DFT results

NiV2Se6 in C2/m, Sn substituting for V, 1 in 6 | DFT (LDA) | average DOS within approximately ±0.4 eV of the Fermi level 0.462 states/eV per atom
SrCoRuGe2 in I-4m2, #119, neutral cobalt vacancy defect, 25-atom simulation cell | DFT (PBEsol) | average DOS within approximately ±0.4 eV of the Fermi level 0.574 states/eV per atom
W2Fe3Si in P6_3/mmc, #194 | DFT (PBEsol) | average DOS within approximately ±0.4 eV of the Fermi level 1.091 states/eV per atom | spin polarization near E_F -29.66 % | VRH shear modulus G 137.1 GPa | E_VRH 353.9 GPa | C11 509.8 GPa | C12 215.9 GPa
SrPt3P in C2/m, #12 | DFT (PBEsol) | average DOS within approximately ±0.4 eV of the Fermi level 0.406 states/eV per atom
LaCuCoP2 in I-4m2, #119, lutetium replacing lanthanum, substitution level 1/5 | v2-sregTM | average DOS within approximately ±0.4 eV of the Fermi level 0.493 states/eV per atom
YAgCuIn in F-43m, neutral Cu-on-Ag antisite, 32-atom cell | OFR2 | average DOS within approximately ±0.4 eV of the Fermi level 0.375 states/eV per atom
ordered Ta1.6Nb0.4C in P-1, #2, manganese replacing tantalum (site 1 of 4), substitution level 1/16 | r2SCAN+rVV10 | average DOS within approximately ±0.4 eV of the Fermi level 0.302 states/eV per atom | spin polarization near E_F 12.01 % | total spin magnetic moment of the cell 2.794 μB | largest local magnetic moment (spin contribution) 3.124 μB
NbRuCo4 in F-43m, Al substituting for Co, 1 in 16 | HISS (remark: doubtful: the cells may be in different spin or electronic states, so their differences needn't come from the stated change) | average DOS within approximately ±0.4 eV of the Fermi level 0.260 states/eV per atom | spin polarization near E_F -28.82 % | total spin magnetic moment of the cell 31.82 μB | largest local magnetic moment (spin contribution) 2.258 μB
Ba2Pt4Ga3Sb in C222, #21 | DFT (r2SCAN) | average DOS within approximately ±0.4 eV of the Fermi level 0.387 states/eV per atom
TiPt8 in I4/mmm, #139, gold replacing platinum (next to 11 Pt and 1 Ti), 6.25% Au doping | r2SCAN+SOC | average DOS within approximately ±0.4 eV of the Fermi level 0.790 states/eV per atom
V3Mo8 in C2/m, #12, titanium replacing vanadium (site 2 of 2), substitution level 1/9 | r2SCAN+rVV10 | average DOS within approximately ±0.4 eV of the Fermi level 0.548 states/eV per atom
Ta2NbAg6 in R-3m, #166 | DFT (LDA) | average DOS within approximately ±0.4 eV of the Fermi level 0.407 states/eV per atom